ωB97X-D3(BJ) gives the gas-phase ligand exchange Nb((CH3)3CN)(N(CH3)2)3 + SiH2I2 → Nb((CH3)3CN)(N(CH3)2)2I + SiH2IN(CH3)2 a transition-state entropy at 298 K and 1 bar (relative to the separated reactants, singlet path, step 2 of 2) of -219.5 J/(mol K) and a zero-point contribution to the transition-state enthalpy (relative to the separated reactants, singlet path, step 2 of 2) of 10.0 kJ/mol.
ωB97X-D3(BJ) gives the gas-phase ligand exchange Co(CH2CHCH2)(CO)3 + AlI3 → CoI(CO)3 + Al(CH2CHCH2)I2 a transition-state entropy at 298 K and 1 bar (relative to the separated reactants, singlet path, step 1 of 2) of -197.2 J/(mol K) and a zero-point contribution to the transition-state enthalpy (relative to the separated reactants, singlet path, step 1 of 2) of 2.2 kJ/mol.